DFT results

* Co(CO)₄* dissociation to Co(CO)₃* and CO* on Co–Si-terminated CoSi(100) with an adlayer of 20.5 Co atoms nm⁻², 1.17 nm² cell: optB88-vdW//rev-vdW-DF2 (remark: the same calculation in rev-vdW-DF2 missed its lab check on clean surfaces' barriers; an adsorbed state may be short-lived; it may split as it lands) activation barrier from the adsorbed reactant 0.03 eV
* loss of one H atom from adsorbed H₂O to the Mo(321) surface, leaving OH* and H*, at a C₆H₆ precoverage of 1.2 per nm², 1.67 nm² cell: optB88-vdW//rev-vdW-DF2 (remark: the same calculation in rev-vdW-DF2 missed its lab check on clean surfaces' barriers) activation barrier from the adsorbed reactant 0.50 eV, reverse activation barrier from the separately adsorbed products 2.16 eV
* the reaction AlCpI* → AlI* + (Cp)* on Al/Cu-terminated η2-CuAl(001) (axes b < c < a): RPBE//rev-vdW-DF2 (remark: an adsorbate has partly split; the saddle has no imaginary mode on a rigid slab) activation barrier from the adsorbed reactant 0.67 eV
* loss of a C atom from CCHCHCC* to the Al/Ru-terminated RuAl(110) surface, leaving CHCHCC* + C*: RPBE//rev-vdW-DF2 activation barrier from the adsorbed reactant 1.39 eV
* H₂O* → OH* + H* on Si-terminated NiSi₂(111) with 15.6 Si/nm² preadsorbed, 1.15 nm² cell: r2SCAN+rVV10//rev-vdW-DF2 (remark: the same calculation in rev-vdW-DF2 missed its lab check on clean surfaces' barriers; the surface itself rearranges) activation barrier from the adsorbed reactant 0.39 eV, energy of the transition state relative to the gas-phase reactant 0.19 eV
* dissociation of adsorbed IrF₆ into adsorbed IrF₅ and adsorbed F on the Si-terminated (011) surface of IrSi (b < a < c setting) precovered with 19.1 Ir per nm², 1.57 nm² cell: rev-vdW-DF2 (remark: this method missed its lab check on clean surfaces' barriers; the surface itself rearranges) activation barrier from the adsorbed reactant 0.09 eV, energy of the transition state relative to the gas-phase reactant -2.33 eV
* surface reaction CH₃OH* → CH₃O* + H* over Ru(101̄5) at a Me-amd coverage of 2.4 per nm², 1.69 nm² cell, Me-amd: N,N'-dimethylacetamidinate: r2SCAN+rVV10//rev-vdW-DF2 (remark: the same calculation in rev-vdW-DF2 missed its lab check on clean surfaces' barriers) activation barrier from the adsorbed reactant 0.66 eV, reverse activation barrier from the separately adsorbed products 1.36 eV
* elementary step SiH₄* → SiH₃* + H* on NiSi(111) (Ni/Si termination, CO precoverage 8.6 nm⁻²), 1.16 nm² cell: RPBE//rev-vdW-DF2 (remark: the surface itself rearranges; the layer rearranges into a higher form than its reference, and a lower one may exist; the barrier may be too low, as DFT didn't follow the whole path; the reactant is unbound in this method, so this means little) activation barrier from the adsorbed reactant 1.73 eV
* MoO₂Br₂* dissociation into MoO₂Br* and Br* on the Si-terminated (112) surface of tetragonal MoSi₂ with 7.3 preadsorbed H atoms per nm², 1.24 nm² cell: optB88-vdW//rev-vdW-DF2 (remark: the same calculation in rev-vdW-DF2 missed its lab check on clean surfaces' barriers; the surface itself rearranges; the layer rearranges into a higher form than its reference, and a lower one may exist; the saddle has no imaginary mode on a rigid slab) activation barrier from the adsorbed reactant 0.81 eV
* reaction Hf(MeCp)2(NH2)* → Hf(MeCp)(NH2)* + (MeCp)* on Hf/N-terminated HfN(100): RPBE//rev-vdW-DF2 (remark: only an estimate, as no saddle converged) activation barrier from the adsorbed reactant 0.13 eV
* the reaction Ta(NH)F5* → Ta(NH)F4* + F* on N-terminated ε-TaN(10-11): RPBE//rev-vdW-DF2 activation barrier from the adsorbed reactant 0.01 eV
* surface reaction SiClF_ads → SiCl_ads + F_ads on CoSi₂(110), Co/Si termination: rev-vdW-DF2 (remark: this method missed its lab check) activation barrier from the adsorbed reactant 0.65 eV